In2AlF6 (C2/m, #12)
functional: mBEEF
calculated band gap: 0.00 eV